Computed values

formula  symmetry  method  average interlayer distance d [Å]
CoTeI  P21/m  r²SCAN+rVV10  6.285